DFT results

HSE06 + one-dimensional multiphonon theory gives Y at the Hf position (Y_Hf) in HfZrO4 (HZO) (space group Pc) (total spin moment of 2 μB in the +1 charge state and 1 μB in the 0 charge state, with a metastable structure in the 0 charge state) (remark: the same atoms are lower as another defect; the host also self-traps holes; from an extrapolated curve; near or past the s-wave limit, so it only shows fast capture; such values missed their lab check badly, and real capture can be far faster) a direct multiphonon capture cross-section at 300 K (hole capture at charge 0) of 5.9e-15 cm², a direct multiphonon capture cross-section at 150 K (hole capture at charge 0) of 4.5e-15 cm², a direct multiphonon capture cross-section at 450 K (hole capture at charge 0) of 7e-15 cm², a direct multiphonon capture coefficient at 300 K (hole capture at charge 0) of 4.4e-08 cm³/s and an activation energy of the capture cross-section near 300 K (hole capture at charge 0) of 0.01 eV.
HSE06 + one-dimensional multiphonon theory predicts that interstitial C in beta-Si3N4 (space group P63/m) (net spin 1 μB at charge -3 and 0 μB at charge -4, in a metastable form at charge -3) (remark: one charge is never the lowest (negative U); the same atoms are lower as another defect; an unsure charge correction; the repulsion is overstated; such values missed their lab check badly, and real capture can be far faster) has a direct multiphonon capture cross-section at 300 K (electron capture at charge -3) of 3.6e-23 cm², a direct multiphonon capture cross-section at 450 K (electron capture at charge -3) of 3.3e-22 cm², a direct multiphonon capture coefficient at 300 K (electron capture at charge -3) of 5e-16 cm³/s and an activation energy of the capture cross-section near 300 K (electron capture at charge -3) of 0.15 eV.
HSE06 + one-dimensional multiphonon theory gives S at the O position (S_O) in alpha-alumina (net magnetization 0 μB (q = +2), 1 μB (q = +1)) (remark: one charge is never the lowest (negative U); a lower electronic state was found; one vibration describes it poorly; such values missed their lab check badly, and real capture can be far faster) a direct multiphonon capture cross-section at 300 K (hole capture at charge +1) of 2.3e-18 cm², a direct multiphonon capture cross-section at 150 K (hole capture at charge +1) of 2.6e-19 cm², a direct multiphonon capture cross-section at 450 K (hole capture at charge +1) of 7e-18 cm², a direct multiphonon capture coefficient at 300 K (hole capture at charge +1) of 1.9e-11 cm³/s and an activation energy of the capture cross-section near 300 K (hole capture at charge +1) of 0.07 eV.
HSE06 + one-dimensional multiphonon theory gives Li at the Ga position (Li_Ga) in wurtzite gallium nitride (net magnetization 1 μB (q = -1), 0 μB (q = -2)) (remark: the carrier changes its orbital on the way; such values missed their lab check badly, and real capture can be far faster) a direct multiphonon capture cross-section at 300 K (electron capture at charge -1) of 2.4e-23 cm², a direct multiphonon capture cross-section at 150 K (electron capture at charge -1) of 1.1e-24 cm², a direct multiphonon capture cross-section at 450 K (electron capture at charge -1) of 2.6e-22 cm², a direct multiphonon capture coefficient at 300 K (electron capture at charge -1) of 6.2e-16 cm³/s and an activation energy of the capture cross-section near 300 K (electron capture at charge -1) of 0.14 eV.
r2SCAN + one-dimensional multiphonon theory with HSE06 coupling predicts that C at the O position (C_O) in baddeleyite-type hafnium oxide (O site surrounded by 3 Hf atoms averaging 2.08 Å away, m_tot(q = +1) = 1 μB, m_tot(q = 0) = 0 μB, q = 0 not in its ground-state configuration) (remark: it has rearranged away from the named sites; one charge is never the lowest (negative U); the carrier changes its orbital on the way; the host also self-traps holes; from an extrapolated curve; such values missed their lab check badly, and real capture can be far faster) has a direct multiphonon capture cross-section at 300 K (hole capture at charge 0) of 1e-20 cm².
HISS + one-dimensional multiphonon theory with HSE06 coupling predicts that As on C's site in C (space group Fd-3m) (net spin 0 μB at charge +1 and 1 μB at charge 0) (remark: from an extrapolated curve; near or past the s-wave limit, so it only shows fast capture; such values missed their lab check badly, and real capture can be far faster) has a direct multiphonon capture cross-section at 300 K (electron capture at charge +1) of 2.5e-13 cm².
HISS + one-dimensional multiphonon theory with HSE06 coupling gives Fe on Si's site in α-quartz SiO2 (space group P3221) (net spin 5 μB at charge -1 and 4 μB at charge -2) (remark: the repulsion is overstated; depends on where the coupling is taken; such values missed their lab check badly, and real capture can be far faster) a direct multiphonon capture cross-section at 300 K (electron capture at charge -1) of 2.3e-21 cm².
HISS + one-dimensional multiphonon theory with HSE06 coupling gives Ir in an interstitial position (Ir_i) in 4H-silicon carbide (total spin moment of 1 μB in the +2 charge state and 0 μB in the +1 charge state, with a metastable structure in the +2 charge state) (remark: one charge is never the lowest (negative U); such values missed their lab check badly, and real capture can be far faster) a direct multiphonon capture cross-section at 300 K (hole capture at charge +1) of 4e-17 cm².